Simulation summary

At the PBE+D3(BJ) level, a nanosheet of BiSbSeTe₂ (R3m, #160) (3 layers) shows an average nearest-neighbor distance ⟨dNN⟩ of 3.014 Å, a thickness between the outermost atoms of 26.91 Å and an average spacing between neighboring layers of 9.883 Å.
At the DFT-PBEsol level, the (101) surface of W2B (I4/mcm) (7.2 Å film) shows an average nearest-neighbor distance ⟨dNN⟩ of 2.285 Å, a film thickness measured between the outermost atomic centers of 5.569 Å and a shortest interatomic distance of 2.151 Å.
According to r2SCAN+rVV10, a nanosheet of 2H-WTe₂ (3 layers) has an average nearest-neighbor distance ⟨dNN⟩ of 2.722 Å, a thickness between the outermost atoms of 17.83 Å and an average spacing between neighboring layers of 7.115 Å.
At the DFT-PBEsol level, a MoSi2-type Hf₂Cu(001) slab (11.0 Å film) shows an average nearest-neighbor distance ⟨dNN⟩ of 2.764 Å, a film thickness measured between the outermost atomic centers of 8.713 Å and a shortest interatomic distance of 2.746 Å.
According to DFT-PBEsol, a HfO₂(100) slab (P4₂/nmc, #137) (7.1 Å film) has an average nearest-neighbor distance ⟨dNN⟩ of 1.995 Å, a film thickness measured between the outermost atomic centers of 5.611 Å and a shortest interatomic distance of 1.980 Å.
According to DFT-PBEsol, a Cs₂RbI₃(110) slab (I4/mmm, #139) (11.3 Å film) has an average nearest-neighbor distance ⟨dNN⟩ of 3.690 Å, a film thickness measured between the outermost atomic centers of 7.629 Å and a shortest interatomic distance of 3.593 Å.
At the PBE+D3(BJ) level, a nanosheet of BiSbSTe₂ (R3m, #160) (3 layers) shows an average nearest-neighbor distance ⟨dNN⟩ of 2.925 Å, a thickness between the outermost atoms of 26.62 Å and an average spacing between neighboring layers of 9.707 Å.
At the DFT-PBEsol level, a TaSi₃C₄(11-20) slab (P3m1, #156) (4.7 Å film) shows an average nearest-neighbor distance ⟨dNN⟩ of 1.854 Å, a film thickness measured between the outermost atomic centers of 3.411 Å and a shortest interatomic distance of 1.790 Å.
At the DFT-PBE level, the (100) surface of Ga2PAs (Pmn21) (5.9 Å film) shows an average nearest-neighbor distance ⟨dNN⟩ of 2.385 Å, a film thickness measured between the outermost atomic centers of 4.505 Å and a shortest interatomic distance of 2.329 Å.
At the PBE+D3(BJ) level, a nanosheet of 1T-TaS₂ (1 layer) shows an average nearest-neighbor distance ⟨dNN⟩ of 2.471 Å, a thickness between the outermost atoms of 3.087 Å and a length of lattice vector a of 3.342 Å.
According to DFT-PBEsol, a slab model of the (100) surface of SrSnP (about 9 Å thick (on the ordered crystal's own axes), with Bi for the outermost Sn) has an average nearest-neighbor distance ⟨dNN⟩ of 2.650 Å, a thickness between the outermost atoms of 6.588 Å and a shortest interatomic distance between a substituted site and the remainder of the film of 2.497 Å.
At the DFT-PBEsol level, a TaNb₃N₄(100) slab (Imm2, #44) (7.4 Å film) shows an average nearest-neighbor distance ⟨dNN⟩ of 2.090 Å, a film thickness measured between the outermost atomic centers of 5.872 Å and a shortest interatomic distance of 1.991 Å.